an adlayer of chd on Rh(211) (1.07 nm² cell, chd: 1,3-cyclohexadiene) was studied in rev-vdW-DF2 (remark: not checked against measurements), where its average E$_{ads}$ at 0.9 adsorbates/nm², negative for exothermic adsorption equals -2.94 eV, its average E$_{ads}$ at 1.9 adsorbates/nm², negative for exothermic adsorption equals -2.91 eV, its average E$_{ads}$ at 2.8 adsorbates/nm², negative for exothermic adsorption equals -2.17 eV and its average E$_{ads}$ at 3.7 adsorbates/nm², negative for exothermic adsorption equals -1.55 eV.

Within r2SCAN+rVV10//rev-vdW-DF2, an adlayer of chd on Ru(10$\bar{1}$1) (0.93 nm² cell, chd: 1,3-cyclohexadiene) (remark: not checked against measurements; a forced packing, past saturation) is found to have an average E$_{ads}$ at 4.3 adsorbates/nm², negative for exothermic adsorption of -1.44 eV.

Ir(111) slab with an AlF adsorbate layer (1.03 nm² cell) was studied in rev-vdW-DF2 (remark: not checked against measurements), where its average E$_{ads}$ at 1.0 adsorbates/nm², negative for exothermic adsorption equals -3.39 eV, its average E$_{ads}$ at 3.9 adsorbates/nm², negative for exothermic adsorption equals -3.67 eV, its average E$_{ads}$ at 7.8 adsorbates/nm², negative for exothermic adsorption equals -3.63 eV, its average E$_{ads}$ at 11.6 adsorbates/nm², negative for exothermic adsorption equals -3.45 eV, its average E$_{ads}$ at 12.6 adsorbates/nm², negative for exothermic adsorption equals -3.31 eV and its average E$_{ads}$ at 13.6 adsorbates/nm², negative for exothermic adsorption equals -3.22 eV.

Within rev-vdW-DF2, Mo(321) slab with a NO adsorbate layer (1.11 nm² cell) is found to have an average E$_{ads}$ at 5.4 adsorbates/nm², negative for exothermic adsorption of -3.71 eV, an average E$_{ads}$ at 9.0 adsorbates/nm², negative for exothermic adsorption of -3.53 eV, an average E$_{ads}$ at 10.8 adsorbates/nm², negative for exothermic adsorption of -3.51 eV and an average E$_{ads}$ at 16.2 adsorbates/nm², negative for exothermic adsorption of -2.69 eV.